DFT results

PbPtS₃Se in C2/m, No. 12 by r2SCAN -> mean distance between the lead site and the 6 closest atoms 2.707 Å
O₈PbSiSn₂ in C2/m, No. 12 by r2SCAN -> mean distance between the lead site and the 6 closest atoms 2.156 Å